In0.111Al0.889As (space group F-43m), random mixed crystal by r2SCAN+rVV10 -> mixing energy 4.1 meV/atom, interaction parameter 0.082 eV per shared site, density 3.99 g/cm³, volume above Vegard's law -0.2 %